First-principles data

* reaction Rh(CH2CHCHCH2)(Cp)* + O* → Rh(CH2CHCHCH2)* + cyclo[CH(O)CHCHCHCH]* on Rh(211): optB88-vdW//rev-vdW-DF2 (remark: the same calculation in rev-vdW-DF2 missed its lab check; the path may rise further; a much lower path may exist; only an estimate, as no saddle converged) activation energy relative to the separately adsorbed reactants 2.92 eV